DFT results

crystal & case & method & remark & largest oxygen shift from the ideal position [angstrom] \\
\hline
(110)-oriented BaTiO3/BaSnO3 perovskite superlattice & 1/1 cation-plane stacking, zero stress, P4mm symmetry & r²SCAN+rVV10 & not checked against measurements & 0.07 \\
anatase TiO2 with 2 Zn for Ti and 4 Sb for Ti in 12 formula units & lowest arrangement found, stress-free, space group Cc & r²SCAN+rVV10 & not checked against measurements & 0.13 \\